r2SCAN ΔSCF run on Ga2O3 in the amorphous state, Ga atom (neighbours O at 1.86, 1.87 and 1.88 Å; H at 1.62 Å; nearest metal Ga at 3.03 Å; 1.62 Å from the defect) at an O vacancy holding two H (charge +2; as one H on metal and a hydroxyl; the missing O was bonded to 3 Ga; nearest metals Ga at 1.7 Å, Ga at 2.1 Å, Ga at 2.9 Å, Ga at 3.3 Å and Ga at 3.4 Å) (remark: not checked against measurements; a learned potential made the glass; without the cell's charged background, about 0.2 eV higher per unit of positive charge) finished: XPS chemical shift ΔEb of the Ga 2p level relative to its mean in the defect-free film = 0.53 eV
LAK ΔSCF on r2SCAN geometries run on amorphous oxide with a metal composition of In:Ga:Zn = 1:3:6, metal with a share of the trapped electrons at an O vacancy holding one H (charge -1; with two electrons trapped on metals) (remark: not checked against measurements; a learned potential made the glass; without the cell's charged background, about 0.2 eV higher per unit of positive charge; some sites may ionize in a larger cell; some sites aren't minima in HSE06; some sites include a lasting rearrangement of the glass; most sites are probably less stable than at charge +1) finished: mean Ga 2p core-level binding-energy shift over 23 Ga sites (relative to the Ga mean in the defect-free film) = -0.59 eV, Ga 2p BE shift vs. the defect-free film's Ga mean (lowest of 23 Ga sites) = -1.08 eV, XPS binding-energy shift of Ga 2p from the gallium average in the defect-free film (highest value among 23 sites where the probed atom is Ga) = -0.16 eV